DFT results

tetragonal ZrO₂ in P4₂/nmc, #137, +2% biaxial strain in (001), no Poisson relaxation | GW (G0W0 from PBE) | theoretical energy band gap 5.1 eV [lab value: unstrained ZrO2 (tetragonal, P42/nmc): band gap 5.8 eV]
LuGaO3 in P63/mmc, -1.6% biaxial strain in the (11-20) plane | GGA-PBE | a-axis lattice constant 3.431 Å | unit cell dimension c 11.53 Å | crystallographic density Dx 8.136 g/cm³ | average nearest-neighbor distance 1.984 Å | shortest Lu–X distance (X in the first shell) 2.207 Å | longest Lu bond length in the first coordination shell 2.230 Å [lab value: unstrained LuGaO3 (phase not stated): density 8.8 g/cm³]